Simulation summary

With r²SCAN+rVV10, we obtain for Bi2CHf3 (Immm) a DOS at the Fermi level (SOC included) of 0.50 per eV per atom. Calculations on AuNaNpSe3 (Cmcm) with r²SCAN+rVV10 shifted to the HSE06 gap yield a n(0) of 2.85, an optical permittivity ε_opt of 8.13, a n(589 nm) of 3.08, a Δn(λ → ∞) of 0.325, a Δn at 589 nm of 0.415 and an E_onset (direct absorption, α = 1/μm) of 1.69 eV.